Compound & Space group & Theory & Result \\
\hline
Co2 Zn1 Zr8 & No. 12 & r2SCAN & bulk resistivity times mean free path along the axis where the product is largest 38.3 ×10⁻¹⁶ Ω m² \\
Mg2Pd8Bi & C2/m & r2SCAN & bulk resistivity times mean free path along the axis where the product is largest 24.1 ×10⁻¹⁶ Ω m² \\
La2 Pd3 Si1 & No. 25 & r2SCAN & bulk resistivity times mean free path along the axis where the product is largest 22.4 ×10⁻¹⁶ Ω m² \\
Pd3 Sn1 Y4 & No. 25 & r2SCAN & bulk resistivity times mean free path along the axis where the product is largest 52.1 ×10⁻¹⁶ Ω m² \\
Al6 Hf1 W1 & No. 123 & r2SCAN & bulk resistivity times mean free path along the axis where the product is largest 33.9 ×10⁻¹⁶ Ω m² \\
Ga1 In8 Mg2 & No. 123 & r2SCAN & bulk resistivity times mean free path along the axis where the product is largest 12.7 ×10⁻¹⁶ Ω m² \\
P5 S1 Y6 & No. 12 & r2SCAN & bulk resistivity times mean free path along the axis where the product is largest 34.8 ×10⁻¹⁶ Ω m² \\
hcp Zn & No. 194 & r2SCAN & bulk resistivity times mean free path along the axis where the product is largest 11.5 ×10⁻¹⁶ Ω m² \\
Fe1 Ir3 & No. 139 & r2SCAN & bulk resistivity times mean free path along the axis where the product is largest 10.7 ×10⁻¹⁶ Ω m²; spin polarization of the current 18 % \\
Mg2 Pd1 Y1 & No. 63 & r2SCAN & bulk resistivity times mean free path along the axis where the product is largest 26.6 ×10⁻¹⁶ Ω m² \\
La1 Mg1 Rh1 Sn2 & No. 129 & r2SCAN & bulk resistivity times mean free path along the axis where the product is largest 50.9 ×10⁻¹⁶ Ω m² \\
Ba1 Nb2 O6 Ti2 & No. 123 & r2SCAN+U & bulk resistivity times mean free path along the axis where the product is largest 180 ×10⁻¹⁶ Ω m² \\
Al5 Ba4 In1 Sr1 & No. 187 & r2SCAN & bulk resistivity times mean free path along the axis where the product is largest 31.2 ×10⁻¹⁶ Ω m² \\
In3 Ir1 La6 & No. 58 & r2SCAN & bulk resistivity times mean free path along the axis where the product is largest 40.9 ×10⁻¹⁶ Ω m² \\
Hf2 N4 Sc3 & No. 12 & r2SCAN & bulk resistivity times mean free path along the axis where the product is largest 30.6 ×10⁻¹⁶ Ω m² \\
Ca1 In2 Pt3 & No. 191 & r2SCAN & bulk resistivity times mean free path along the axis where the product is largest 32.3 ×10⁻¹⁶ Ω m² \\
CuNbSe2 & P21/m & r2SCAN & bulk resistivity times mean free path along the axis where the product is largest 65.3 ×10⁻¹⁶ Ω m² \\
Pd3PtCu12 & P4/mmm & r2SCAN & bulk resistivity times mean free path along the axis where the product is largest 8.93 ×10⁻¹⁶ Ω m² \\
Pd7Cu2 & C2/m & r2SCAN & bulk resistivity times mean free path along the axis where the product is largest 12.8 ×10⁻¹⁶ Ω m²; spin polarization of the current 13 % \\
Au4 Pd3 Ta1 & No. 12 & r2SCAN & bulk resistivity times mean free path along the axis where the product is largest 22.9 ×10⁻¹⁶ Ω m² \\
Fe1 K1 O8 Tc2 & No. 12 & r2SCAN+U & bulk resistivity times mean free path along the axis where the product is largest 432 ×10⁻¹⁶ Ω m²; spin polarization of the current -100 % \\
Al8 Cu4 Dy1 & No. 139 & r2SCAN & bulk resistivity times mean free path along the axis where the product is largest 18.2 ×10⁻¹⁶ Ω m² \\
Pd1 Se1 & No. 131 & r2SCAN & bulk resistivity times mean free path along the axis where the product is largest 111 ×10⁻¹⁶ Ω m² \\
Ce1 Ga6 Ni1 & No. 123 & r2SCAN & bulk resistivity times mean free path along the axis where the product is largest 25.3 ×10⁻¹⁶ Ω m² \\